Task: estimate the PET-OMAD-S (machine-learned potential) result for V_C^{×} (site 4 of 4) in ordered Ge1.75Si0.25C [P3m1] (36-atom cell, μ_i = μ_i(pure element)).
Answer: energy of formation 1.4 eV

Task: estimate the vdW-DF result for BaCuBSe3 [C2/m].
Answer: calculated minimum direct band gap 1.099 eV

Task: estimate the HSE06 result for a slab cut parallel to the (11-20) plane of MgCN2 (film thickness ~8 Å).
Answer: calculated band gap 4.5 eV

Task: estimate the rVV10 result for Co substituting for Pt in Pt3NiSe8 [R-3m] (1 in 12).
Answer: D(E) averaged from about 0.4 eV below to about 0.4 eV above E_F 0.323 states/eV per atom

Q: What does MS1 give for PbSnSSe [R3m] (remark: doubtful: the gap is so narrow that the bands may be inverted)?
A: The harmonic average of the effective mass of holes over crystal directions is 0.171 mₑ.

Task: estimate the PBEsol0 result for Cs6K4AgAuBi4 [C2/m] (remark: doubtful: it includes the strain energy of another functional's geometry).
Answer: E_mix (ref. Cs3K2AuBi2 and Cs3K2AgBi2, both R-3m) -0.221 meV/atom

Q: What does r²SCAN+D3(BJ)-ATM give for a (10-10)-oriented surface of Y3CuAl5 [P-62m] (t_film = 6.0 Å)?
A: The D(E) averaged from about 0.2 eV below to about 0.2 eV above E_F is 0.766 states/eV per atom.

Q: What does HSE06 give for Zn_Pd (12-fold site) in Pd8AuSn6 [R-3] (1 out of 16)?
A: The substitution energy is -0.1 eV.

Q: What does r²SCAN+SOC give for Ge_Te^{×} (site 2 of 2) in Y8GaGe3Te4 [R-3m] (32-atom cell, μ_i = μ_i(pure element)) (remark: doubtful: it includes the strain energy of another functional's geometry)?
A: The energy of formation is 2.6 eV.

Q: What does r²SCAN+D3(BJ)-ATM give for ordered Ta2Mo0.5W0.5O6 [C2/m] (remark: doubtful: it includes the strain energy of another functional's geometry)?
A: The formation energy from the elements is -2.5 eV/atom.

Task: estimate the r²SCAN result for V_Al^{×} (site 1 of 2) in AlB2N3 [Pm] (48 atoms per supercell).
Answer: maximum spin magnetic moment on a single atom 0.609 Bohr magnetons

Task: estimate the EAM (force field) result for Co3Ni2AgAl15 [Cm] (remark: doubtful: it relaxed to a cell whose proportions differ from the given one's by over 8%).
Answer: transverse sound velocity v_t of the polycrystalline aggregate 3.022 km s⁻¹ and Debye temperature Θ_D from the average sound velocity 405.8 K

Task: estimate the WC result for Fe2Si [P-3m1].
Answer: D(E) averaged from about 0.4 eV below to about 0.4 eV above E_F 0.686 states/eV per atom, spin polarization around the Fermi energy 23.19 % and maximum spin magnetic moment on a single atom 2.509 Bohr magnetons

Q: What does r²SCAN+SOC give for Nb_Mo in MoNi2Si3 [R3m] (1 out of 4)?
A: The D(E) averaged from about 0.4 eV below to about 0.4 eV above E_F is 0.410 states/eV per atom.

Q: What does HSE06 give for P_C in a sheet of Sc4C2F3 (1 out of 8) (remark: doubtful)?
A: The electron work function is 3.3 eV.

Task: estimate the BEEF-vdW result for Cr_Mo (site 2 of 3) in TiMo3S2Se6 [P3m1] (1 out of 12).
Answer: D(E) averaged from about 0.4 eV below to about 0.4 eV above E_F 0.181 states/eV per atom

Task: estimate the r²SCAN result for SrGeN2 [P21/c].
Answer: V/N 15 Å3/atom

Q: What does r²SCAN+rVV10 give for LaCrCl3F3 [Fmm2]?
A: The net magnetic moment μ is 0.4 μB/atom.

Task: estimate the HSE06 result for AlB2As3 [P3m1].
Answer: calculated maximum gap around the Fermi energy 1.011 eV and calculated E_LUMO − E_HOMO 1.011 eV

Task: estimate the HSE12 result for an ultrathin sheet of AuHS [Aem2] (3 monolayers).
Answer: E_vac − E_CBM 2.4 eV

Task: estimate the HSE06 result for Au substituting for Pt in SrCaPtAl [R3m] (14.3% Au).
Answer: D(E) averaged from about 0.4 eV below to about 0.4 eV above E_F 0.643 states/eV per atom

Q: What does HSE06 give for Bi_Hf^{×} (site 1 of 2) in Hf4SnC2Bi [P-6m2] (32-atom cell, μ_i = μ_i(pure element)) (remark: doubtful: it includes the strain energy of another functional's geometry)?
A: The energy of formation is 5.2 eV.

Q: What does r²SCAN give for In_Ge in BaMnGa2Ge [P2/m] (1 out of 6)?
A: The D(E) averaged from about 0.4 eV below to about 0.4 eV above E_F is 0.366 states/eV per atom.

Q: What does HSE06 give for V4Co3Ru [Im-3m] (remark: doubtful: the cells may be in different spin or electronic states, so their differences needn't come from the stated change)?
A: The E_mix (ref. VRu and VCo, both Pm-3m) is -15.80 meV/atom.